Simulation summary

| crystal | symmetry | method | average distance from Ag to its 11 nearest neighbors [angstrom] | average distance from Ir to its 11 nearest neighbors [angstrom] |
|---|---|---|---|---|
| Pt2AgIrCu4Al12 | Cm | GGA-PBEsol | 2.731 | 2.659 |